* Pd1 Ta1 (P4/mmm, tetragonal): r2SCAN+rVV10 volume 15.9 Å³ per atom
* SrCaY2Au4Zn4 (C2/m), -1.2% biaxial strain in the (001) plane: MACE-MPA-0 (machine-learned potential) lowest optical phonon at the zone centre (negative if imaginary) 42.01 cm⁻¹
* Nb5 Sn1 (Cmmm, orthorhombic): HSE06 hybrid DFT elastic Debye temperature 326.7 K
* Ba1 Ca1 O9 Sr2 Ta2 (P$\bar{3}$m1, trigonal): r2SCAN meta-GGA (remark: doubtful: the cell and its end members may not have kept one structure) energy of mixing from Ba3CaTa2O9 and Sr3CaTa2O9 in the P-3m1 structure 8.961 meV/atom
* Hf1 Ni1 Y1 (P4/nmm, tetragonal): DFT (PBEsol) bulk modulus 93 GPa
* Ba2Sr2InGa3Al4 (I4mm), +4.5% shear strain between [110] and [001]: r2SCAN meta-GGA mean distance to the nearest neighbour 2.931 Å, shortest distance from In to its first shell of neighbours 2.852 Å, longest distance from In to its first shell of neighbours 2.898 Å
* Cu1 Ni2 Si1 (I4/mmm, tetragonal): r2SCAN meta-GGA volume 10.7 Å³ per atom
* Ga1 Mg1 Rh1 (P$\bar{6}$2m, hexagonal): DFT (PBEsol) (remark: without LO-TO splitting) highest zone-center phonon 253 cm⁻¹
* Ge2 La2 Se1 (R$\bar{3}$m, rhombohedral), at 6 GPa: HSE06 hybrid DFT density of states within about 0.2 eV of the Fermi level 0.237 states/eV per atom
* Au1 V1 (Pmma, orthorhombic): DFT (PBEsol) volume 14.8 Å³ per atom
* distrontium germanide (Fm$\bar{3}$m, cubic): HSE06 hybrid DFT calculated smallest direct gap 0.781 eV, hole mass (harmonic mean over directions) 0.566 m_e
* Cd1 Hg1 Se3 Zn1 (Cc, monoclinic), -1% uniaxial strain along [010]: PET-OMat-S (machine-learned potential) energy relative to the unstrained cell 0.423 meV/atom, uniaxial stress, positive in tension -0.501 GPa
* Bi1 In2 (P6$_{3}$/mmc, hexagonal): r2SCAN meta-GGA density of states within about 0.2 eV of the Fermi level 0.376 states/eV per atom
* ordered Si$_{0.5}$Ge$_{0.25}$Sn$_{0.25}$ (Fmm2, orthorhombic): PBEsol on HSE06 bands+SOC hole mobility at 300 K (mean over directions) 2729 cm²/(V s)
* Al1 As1 O6 Sr2 (Fm$\bar{3}$m, cubic), -1% uniaxial strain along [111]: HSE06 hybrid DFT calculated band gap 3.36 eV
* Mg2 Pb1 Se4 Sn1 (P2/m, monoclinic), on the lattice of Mg2PbSnS4: HSE06 hybrid DFT calculated band gap 0.41 eV